Simulation summary

According to r2SCAN, MgSnTe2 in R-3m (at 0.5 GPa) (remark: without LO-TO splitting) has a maximum zone-center phonon frequency (no LO-TO splitting) of 252 cm⁻¹. At the r2SCANh level, cubic indium(III) nitride ((001)-plane biaxial strain: -1.2%) shows a calculated minimum direct energy gap of 0.413 eV. In the lab, unstrained InN (zincblende, F-43m) shows a band gap of 0.61 eV (direct). At the PBEsol level, B2NP in Pmn21 (+1.8% shear strain between [100] and [010]) shows a mean nearest-neighbour distance of 1.671 Å, a smallest first-neighbour distance of phosphorus of 1.862 Å and a d_max from P to its first coordination shell of 1.964 Å. According to MACE-MPA-0 (machine-learned potential), Pd2CuAl3 in P-3m1 has a Voigt–Reuss–Hill shear modulus of 34.61 GPa, a Young's modulus E in the Hill approximation of 95.98 GPa, a C11 of 217.5 GPa, a C12 of 111.7 GPa, a C13 of 90.17 GPa and a C33 of 251.0 GPa. According to PET-MAD-S 1.6+D3(BJ) (machine-learned potential), cubic magnesium fluorozirconate (MgZrF6) in Fm-3m has a volume of 15.8 Å³ per atom. At the r2SCAN level, trigonal CuAuLu2Ge2 in P3m1 shows a volume of 18.8 Å³ per atom. According to HSE06, stannite Cu2HgSiTe4 in I-42m (+2% biaxial strain in the (110) plane) has a calculated minimum direct energy gap of 0.708 eV, a strain energy per atom of 6.617 meV/atom and an average in-plane stress (tensile positive) of 1.849 GPa. According to r2SCAN+D3(BJ), rhombohedral ordered Sc0.4Ga0.2Al0.4N in R3m has a static k value of 34.0. At the SevenNet-0 (machine-learned potential) level, cubic CdScLaMg in F-43m (-1% [100] uniaxial strain) (remark: without LO-TO splitting) shows a maximum zone-center phonon frequency (no LO-TO splitting) of 156 cm⁻¹. According to SevenNet-l3i5 (machine-learned potential), rhombohedral Zn2Be2CdSe5 in R3m (remark: without LO-TO splitting) has a maximum zone-center phonon frequency (no LO-TO splitting) of 525 cm⁻¹. According to optB88-vdW, trigonal PtHfS4 in P-3m1 has a volume of 20.9 Å³ per atom. According to BEEF-vdW, tetragonal GaPtLaN in P4/nmm has a volume of 18.2 Å³ per atom.